Calculated properties

formula	theory	remark	thermochemical threshold energy at 0 K [eV]
gas-phase dissociative electron attachment e⁻ + SbH2(tBu) → SbH(tBu)⁻ + H	PBE0-D3(BJ)//ωB97X-D3(BJ)	not checked against measurements	1.56